Computed values

With PBEsol+SOC + Landauer transport, we obtain for the asymmetric 52.2° grain boundary (5 -11 3)/(-5 -9 7) (Σ31) in bcc W (remark: the same calculation in r2SCAN missed its lab check) a RA product of 1.57 fΩ m², a mean electron reflection probability for incidence from the (5 -11 3) grain of 55.5 %, a mean electron reflection probability for incidence from the (-5 -9 7) grain of 55.0 % and a ballistic Landauer conductance per unit area of 0.3509 ×10¹⁵ S/m².
With PBEsol + Landauer transport, we obtain for the Σ7 (321)[-111] symmetric tilt grain boundary in bcc V (remark: the same calculation in r2SCAN missed its lab check) a RA product of 0.563 fΩ m², a mean electron reflectance of 54.9 % and a ballistic Landauer conductance per unit area of 0.9748 ×10¹⁵ S/m².
With PBEsol + Landauer transport, we obtain for the (21-32) twin boundary of HCP Ti (remark: the same calculation in r2SCAN missed its lab check; its magnetic state is unsure) a RA product of 2.41 fΩ m², a mean electron reflectance of 60.6 % and a ballistic Landauer conductance per unit area of 0.2511 ×10¹⁵ S/m².
With PBEsol + Landauer transport, we obtain for the δ-Ni2Si(010) / 4 atomic planes of hcp Ru(0001) / δ-Ni2Si(010) junction (bottom layer first, near-coincidence cell with 2, 11 and 2 surface unit cells, strain no more than 2.3%, twist angles between neighbouring crystals' close-packed directions θ_1 = 1°, θ_2 = 1°) (remark: the same calculation in r2SCAN missed its lab check on sharp joins of pure metals; an idealized interface) a RA product of 2.26 fΩ m², a mean electron reflectance of 60.0 % and a ballistic Landauer conductance per unit area of 0.2660 ×10¹⁵ S/m².
With r2SCAN + Landauer transport, we obtain for the Σ65 (970)[001] symmetric tilt grain boundary in bcc Ta (remark: this method missed its lab check) a RA product of 0.503 fΩ m², a mean electron reflectance of 46.5 % and a ballistic Landauer conductance per unit area of 0.9231 ×10¹⁵ S/m².
With LAK + Landauer transport, we obtain for the hcp Ru(0001) / about 10 Å of melt-quenched W2B / hcp Ru(0001) junction (energetically most favorable of 3 small supercell samples, bottom-to-top layer order, in-plane alignment with close-packed rows parallel) (remark: the same calculation in r2SCAN missed its lab check on sharp joins of pure metals; a learned potential made the glass; the film has reacted with the leads) a RA product of 2.40 fΩ m², a mean electron reflectance of 80.3 % and a ballistic Landauer conductance per unit area of 0.3341 ×10¹⁵ S/m².
With r2SCAN + Landauer transport, we obtain for the boundary joining hcp Os and hcp Ru along their (0001) planes (layers bottom-up, max. strain 0.6%, close-packed directions parallel) (remark: this method missed its lab check; an idealized interface) a RA product of 0.0764 fΩ m², an average electron reflection coefficient, incident from the bottom Os of 3.88 %, an average probability that an electron coming from the upper Ru is reflected of 17.1 % and a ballistic Landauer conductance per unit area of 1.371 ×10¹⁵ S/m².
With PBEsol + Landauer transport, we obtain for the asymmetric 71° grain boundary (0 0 1)/(-2 0 1) in δ-Ni2Si (remark: the same calculation in r2SCAN missed its lab check on pure metals' clean boundaries; may not be converged) a RA product of 1.62 fΩ m², a mean electron reflection probability for incidence from the (0 0 1) grain of 48.1 %, a mean electron reflection probability for incidence from the (-2 0 1) grain of 53.6 % and a ballistic Landauer conductance per unit area of 0.3134 ×10¹⁵ S/m².
Calculations on the fcc Rh(111) / Mo-terminated A15 Mo3Al(001) junction (stack given from the bottom upwards, 15:4 matched surface cells, coherency strain up to 2.1%, azimuthal misorientation 14° between successive crystals' close-packed rows) with PBEsol + Landauer transport (remark: the same calculation in r2SCAN missed its lab check on sharp joins of pure metals; an idealized interface) yield a RA product of 1.79 fΩ m², an average electron reflection coefficient, incident from the bottom Rh of 84.4 %, a R̄ (incident from the upper Mo3Al) of 36.8 % and a ballistic Landauer conductance per unit area of 0.3388 ×10¹⁵ S/m².
With LDA + Landauer transport, we obtain for a pair of C40-VSi2(0001) leads joined through 7 × 10¹⁴ atoms cm⁻² of fluorine (written bottom/top, parallel close-packed rows) (remark: the same calculation in r2SCAN missed its lab check on sharp joins of pure metals; an idealized interface; its magnetic state is unsure; a lower structure may exist) a RA product of 4.44 fΩ m², a mean electron reflectance of 66.1 % and a ballistic Landauer conductance per unit area of 0.1490 ×10¹⁵ S/m².
Calculations on the Ru (hcp)/TiN (rock salt, 2 atomic layers)/Ru (hcp) stack in the (0001)/(001)/(0001) orientation (bottom layer first, near-coincidence cell with 16, 11 and 16 surface unit cells, strain no more than 2.1%, twist angles between neighbouring crystals' close-packed directions θ_1 = 4°, θ_2 = 4°) with LAK + Landauer transport (remark: the same calculation in r2SCAN missed its lab check on sharp joins of pure metals; an idealized interface) yield a RA product of 1.84 fΩ m², a mean electron reflectance of 75.7 % and a ballistic Landauer conductance per unit area of 0.4124 ×10¹⁵ S/m².
With r2SCAN + Landauer transport, we obtain for the asymmetric 35.4° grain boundary (1 -4 1)/(-11 -4 5) (Σ27) in bcc Mo (remark: this method missed its lab check; a form of nearly equal energy has another resistance) a RA product of 0.945 fΩ m², a mean electron reflection probability for incidence from the (1 -4 1) grain of 53.9 %, a mean electron reflection probability for incidence from the (-11 -4 5) grain of 53.2 % and a ballistic Landauer conductance per unit area of 0.5666 ×10¹⁵ S/m².
With PBEsol + Landauer transport, we obtain for the fcc rhodium (111) junction with a 4-atomic-plane hcp titanium (0001) liner (written from the bottom layer up, lattice-matched with 16:13:16 surface cells, strains up to 1%, close-packed rows misoriented by 14° at the lower interface and 14° at the upper, upper lead in the same crystal orientation as the lower) (remark: the same calculation in r2SCAN missed its lab check on sharp joins of pure metals; an idealized interface) a RA product of 2.12 fΩ m², a mean electron reflectance of 82.5 % and a ballistic Landauer conductance per unit area of 0.3888 ×10¹⁵ S/m².
Calculations on fcc-Rh(111)/O/fcc-Rh(111) with an interfacial O areal density of 28.4 nm⁻² (order bottom → top, close-packed rows parallel, leads in twin relation) with LAK + Landauer transport (remark: the same calculation in r2SCAN missed its lab check on sharp joins of pure metals; an idealized interface) yield a RA product of 7.76 fΩ m², a mean electron reflectance of 94.5 % and a ballistic Landauer conductance per unit area of 0.1218 ×10¹⁵ S/m².
With r2SCAN + Landauer transport, we obtain for the fcc Ir(111) / 4 atomic planes of bcc Nb(110) / fcc Ir(111) junction (listed from the bottom up, matched at 6:5:6 surface cells, strained by up to 0.8%, each crystal's close-packed rows turned from the last one's by 19° then 19°, the two leads aligned) (remark: this method missed its lab check on sharp joins of pure metals; an idealized interface) a RA product of 1.48 fΩ m², a mean electron reflectance of 73.7 % and a ballistic Landauer conductance per unit area of 0.4990 ×10¹⁵ S/m².
With PBEsol + Landauer transport, we obtain for Al substituting for Cu at the asymmetric 37° grain boundary (-4 -3 5)/(-1 0 1) in θ-CuAl2 (lowest-energy candidate structure, antisites per unit area: 1.73 nm⁻²) (remark: the same calculation in r2SCAN missed its lab check on pure metals' clean boundaries) a RA product of 0.550 fΩ m², a mean electron reflectance of 35.7 % and a ballistic Landauer conductance per unit area of 0.6495 ×10¹⁵ S/m².
Calculations on the MnP-type NiSi(010) / CsCl-type IrAl(110) junction (stack given from the bottom upwards, 4:9 matched surface cells, coherency strain up to 1.9%, azimuthal misorientation 9° between successive crystals' close-packed rows) with PBEsol+SOC + Landauer transport (remark: the same calculation in r2SCAN missed its lab check on sharp joins of pure metals; an idealized interface) yield a RA product of 4.37 fΩ m², a mean probability of reflection for electrons arriving from the underlying NiSi of 74.6 %, a R̄ (incident from the upper IrAl) of 50.1 % and a ballistic Landauer conductance per unit area of 0.1427 ×10¹⁵ S/m².
With r2SCAN + Landauer transport, we obtain for the Σ11 (332)[1-10] symmetric tilt grain boundary in bcc Nb (remark: this method missed its lab check; may not be converged) a RA product of 0.506 fΩ m², a mean electron reflectance of 48.7 % and a ballistic Landauer conductance per unit area of 0.9615 ×10¹⁵ S/m².
With LAK + Landauer transport, we obtain for the asymmetric 46.8° grain boundary (1 -12 8)/(14 -3 2) (Σ19) in L12 Al3Sc (remark: the same calculation in r2SCAN missed its lab check on pure metals' clean boundaries) a RA product of 1.73 fΩ m², a mean electron reflection probability for incidence from the (1 -12 8) grain of 49.7 %, a mean electron reflection probability for incidence from the (14 -3 2) grain of 50.1 % and a ballistic Landauer conductance per unit area of 0.2887 ×10¹⁵ S/m².
With PBEsol + Landauer transport, we obtain for the (111) twin grain boundary in MnP-structured NiSi (remark: the same calculation in r2SCAN missed its lab check on pure metals' clean boundaries) a RA product of 1.47 fΩ m², a mean electron reflectance of 47.7 % and a ballistic Landauer conductance per unit area of 0.3250 ×10¹⁵ S/m².
With LAK + Landauer transport, we obtain for the fcc Cu(111) / 7 atomic planes of N-terminated WC-type TaN(0001) / fcc Cu(111) junction (films in order from the bottom, supercell of 4/3/4 surface cells, strained ≤ 0.4% to match, close-packed rows of each film at 30° then 30° to those of the film below, lower and upper leads as twin variants) (remark: the same calculation in r2SCAN missed its lab check on sharp joins of pure metals; an idealized interface) a RA product of 7.13 fΩ m², a mean electron reflectance of 88.9 % and a ballistic Landauer conductance per unit area of 0.1245 ×10¹⁵ S/m².
With LAK + Landauer transport, we obtain for the fcc Au (bottom) / fcc Cu (top) interface on (111) planes (stack given from the bottom upwards, 3:4 matched surface cells, coherency strain up to 0.1%, azimuthal misorientation 30° between successive crystals' close-packed rows) (remark: the same calculation in r2SCAN missed its lab check; an idealized interface) a RA product of 0.279 fΩ m², an average electron reflection coefficient, incident from the bottom Au of 10.5 %, an average probability that an electron coming from the upper Cu is reflected of 31.8 % and a ballistic Landauer conductance per unit area of 0.7593 ×10¹⁵ S/m².
With r2SCAN + Landauer transport, we obtain for the Σ3 [1-10] asymmetric tilt grain boundary joining (22-1) and (001) grain faces in CsCl-type NiAl (remark: this method missed its lab check on pure metals' clean boundaries) a RA product of 0.736 fΩ m², a mean electron reflection probability for incidence from the (22-1) grain of 45.0 %, a mean electron reflection probability for incidence from the (001) grain of 40.8 % and a ballistic Landauer conductance per unit area of 0.5830 ×10¹⁵ S/m².
With PBEsol + Landauer transport, we obtain for the asymmetric 38.8° grain boundary (-8 -11 10)/(16 -5 -2) (Σ95) in fcc Ir (remark: the same calculation in r2SCAN missed its lab check) a RA product of 0.639 fΩ m², a mean electron reflection probability for incidence from the (-8 -11 10) grain of 54.5 %, a mean electron reflection probability for incidence from the (16 -5 -2) grain of 57.4 % and a ballistic Landauer conductance per unit area of 0.8758 ×10¹⁵ S/m².
With r2SCAN + Landauer transport, we obtain for the Σ33 (714)[11-2] symmetric tilt grain boundary in rock-salt TiN (remark: this method missed its lab check on pure metals' clean boundaries; may not be converged) a RA product of 1.17 fΩ m², a mean electron reflectance of 59.3 % and a ballistic Landauer conductance per unit area of 0.5064 ×10¹⁵ S/m².
Calculations on the Σ77 (645)[11-2] symmetric tilt grain boundary in CsCl-type IrAl with PBEsol + Landauer transport (remark: the same calculation in r2SCAN missed its lab check on pure metals' clean boundaries; may not be converged) yield a RA product of 5.72 fΩ m², a mean electron reflectance of 65.1 % and a ballistic Landauer conductance per unit area of 0.1138 ×10¹⁵ S/m².
With LAK + Landauer transport, we obtain for the [1-210] symmetric tilt grain boundary with boundary plane (10-18) in hcp Ru (remark: the same calculation in r2SCAN missed its lab check) a RA product of 0.691 fΩ m², a mean electron reflectance of 54.4 % and a ballistic Landauer conductance per unit area of 0.7874 ×10¹⁵ S/m².
With r2SCAN + Landauer transport, we obtain for the Σ51 (117)[1-10] symmetric tilt grain boundary in rock-salt ZrN (remark: this method missed its lab check on pure metals' clean boundaries; may not be converged) a RA product of 1.47 fΩ m², a mean electron reflectance of 61.2 % and a ballistic Landauer conductance per unit area of 0.4159 ×10¹⁵ S/m².
With r2SCAN + Landauer transport, we obtain for the bcc Mo(110) / Pd3Si-terminated Fe2P-type Pd2Si(0001) junction (stack given from the bottom upwards, 21:4 matched surface cells, coherency strain up to 1.6%, azimuthal misorientation 14° between successive crystals' close-packed rows) (remark: this method missed its lab check on sharp joins of pure metals; an idealized interface; may not be converged) a RA product of 2.36 fΩ m², an average electron reflection coefficient, incident from the bottom Mo of 77.6 %, a R̄ (incident from the upper Pd2Si) of 46.5 % and a ballistic Landauer conductance per unit area of 0.2630 ×10¹⁵ S/m².
Calculations on the Σ59 (553)[1-10] symmetric tilt grain boundary in rock-salt TaC with r2SCAN + Landauer transport (remark: this method missed its lab check on pure metals' clean boundaries; may not be converged) yield a RA product of 1.25 fΩ m², a mean electron reflectance of 58.6 % and a ballistic Landauer conductance per unit area of 0.4683 ×10¹⁵ S/m².
Calculations on the Σ13 (510)[001] symmetric tilt grain boundary in fluorite CoSi2 with LDA + Landauer transport (remark: the same calculation in r2SCAN missed its lab check on pure metals' clean boundaries; its magnetic state is unsure) yield a RA product of 1.45 fΩ m², a mean electron reflectance of 54.0 % and a ballistic Landauer conductance per unit area of 0.3730 ×10¹⁵ S/m².
Calculations on the (20-25) twin boundary in WC-type WC with r2SCAN + Landauer transport (remark: this method missed its lab check on pure metals' clean boundaries; a lower structure may exist) yield a RA product of 17.5 fΩ m², a mean electron reflectance of 81.5 % and a ballistic Landauer conductance per unit area of 0.04653 ×10¹⁵ S/m².